[r2SCAN shifted to the HSE06 gap] silver orthoarsenate in R3c: refractive index perpendicular to the c axis at 589 nm = 2.25, c-axis refractive index at 589 nm = 2.21
[r2SCAN+rVV10 shifted to the HSE06 gap] MgInAlSe4 in I-4: refractive index perpendicular to the c axis at 589 nm = 2.48, c-axis refractive index at 589 nm = 2.50
[r2SCAN shifted to the HSE06 gap] AlPdKF6 in P312: refractive index perpendicular to the c axis at 589 nm = 1.47, c-axis refractive index at 589 nm = 1.42
[r2SCAN shifted to the HSE06 gap] CuBi2SbO6 in P2_1/c: refractive index at 589 nm at 52° to the c axis = 2.41, RI at 589 nm (along b) = 2.41, refractive index at 589 nm in a direction 16° from the a axis = 2.54
[r2SCAN+rVV10 shifted to the HSE06 gap] AgCsH2I4 in I222: refractive index na at 589 nm = 2.21, RI at 589 nm (along b) = 2.09, c-axis refractive index at 589 nm = 1.88
[r2SCAN+rVV10 shifted to the HSE06 gap] Tl4GeSe4 in C2/c: refractive index at 589 nm in a direction 5° from the a axis = 3.79, RI at 589 nm (along b) = 4.14, refractive index at 589 nm for light polarized nearly perpendicular to the ab plane = 4.27
[r2SCAN shifted to the HSE06 gap] Pd2NaK3F9 in P-3m1: refractive index perpendicular to the c axis at 589 nm = 1.81, c-axis refractive index at 589 nm = 2.37
[r2SCAN shifted to the HSE06 gap] Nd2H2SeS in P-3m1: refractive index perpendicular to the c axis at 589 nm = 2.89, c-axis refractive index at 589 nm = 2.75
[r2SCAN+U shifted to the HSE06 gap] farringtonite-type cobalt orthophosphate: refractive index at 589 nm at 57° to the c axis = 1.68, RI at 589 nm (along b) = 1.71, refractive index at 589 nm in a direction 26° from the a axis = 1.72
[r2SCAN shifted to the HSE06 gap] KMg2Cl5 in Cmcm: refractive index na at 589 nm = 1.70, RI at 589 nm (along b) = 1.69, c-axis refractive index at 589 nm = 1.70
[r2SCAN+rVV10 shifted to the HSE06 gap] C10H8Cl2O3 in Cc: RI at 589 nm (along b) = 1.58, refractive index at 589 nm at 49° to the c axis = 1.84, refractive index at 589 nm in a direction 31° from the a axis = 2.14
[r2SCAN+U shifted to the HSE06 gap] SnSc2FeO6 in P1: refractive index at 589 nm for light polarized nearly perpendicular to the ab plane = 2.06, principal refractive index at 589 nm (25° from b) = 2.11, refractive index at 589 nm in a direction 5° from the a axis = 2.11
[r2SCAN+rVV10 shifted to the HSE06 gap] GeSiSe3 in C2/m: refractive index at 589 nm at 14° to the c axis = 2.97, RI at 589 nm (along b) = 3.00, refractive index at 589 nm in a direction 13° from the a axis = 3.13
[r2SCAN shifted to the HSE06 gap] MgAcLaO4 in Cmcm: refractive index na at 589 nm = 2.04, RI at 589 nm (along b) = 2.11, c-axis refractive index at 589 nm = 2.04
[r2SCAN+rVV10 shifted to the HSE06 gap] Bi3IrS6 in P21/m: refractive index at 589 nm in a direction 24° from the a axis = 3.51, refractive index at 589 nm at 11° to the c axis = 3.81, RI at 589 nm (along b) = 4.04
[r2SCAN+rVV10 shifted to the HSE06 gap] C5H12ClNO in P2_1/c: refractive index at 589 nm at 19° to the c axis = 1.60, RI at 589 nm (along b) = 1.63, refractive index at 589 nm in a direction 25° from the a axis = 1.66